According to PET-OMat-S (machine-learned potential), SrPd5 in P6/mmm has a lowest optical phonon at the zone centre (negative if imaginary) of 59.24 cm⁻¹. At the PET-OMAD-S+D3(BJ) (machine-learned potential) level, BaSr$_2$CaSe$_4$ in #10 (-3% uniaxial strain along [100]) shows a lowest optical phonon at the zone centre (negative if imaginary) of 57.61 cm⁻¹. At the DFT (PBEsol) level, SrZn$_2$O$_3$ in #71 shows a lowest optical phonon at the zone centre (negative if imaginary) of 85.40 cm⁻¹, a mean electronic relative permittivity of 4.649 and a long-wavelength refractive index (mean over directions) of 2.156. According to DFT (r2SCAN), CuBiZrS$_4$ in #74 has a lowest optical phonon at the zone centre (negative if imaginary) of 40.40 cm⁻¹. At the MACE-MPA-0 (machine-learned potential) level, ZrGaAl$_2$ in #139 (at 10 GPa) shows a lowest optical phonon at the zone centre (negative if imaginary) of 94.74 cm⁻¹. At the DFT (r2SCAN) level, TaVCrRu in #99 shows a lowest optical phonon at the zone centre (negative if imaginary) of 134.2 cm⁻¹. At the DFT (PBEsol) level, RuRh2Pt in I-4m2 (+1.5% uniaxial strain along [001], other dimensions held) shows a lowest optical phonon at the zone centre (negative if imaginary) of 156.4 cm⁻¹. According to HSE06+D3(BJ), Y2SeO5 in Aem2 has a lowest optical phonon at the zone centre (negative if imaginary) of -90.57 cm⁻¹.